Calculations on an ordered monolayer of the silanetriol C10H7F17O3Si (O-H* + R-Si(OH)3 → O-Si(OH)2R* + H2O, R = 1H,1H,2H,2H-perfluorodecyl) on hydroxylated monoclinic-phase HfO$_2$ (001), bridging OH density 7.6 per nm² (grafting density 2.53 molecules/nm², 2 per simulation cell) with optB88-vdW on rev-vdW-DF2 geometries (remark: this kind of calculation missed its lab check; such changes were mostly too negative; the silanes aren't cross-linked) yield a change in work function on coating (the step in the vacuum level, with no band bending) of 0.42 eV.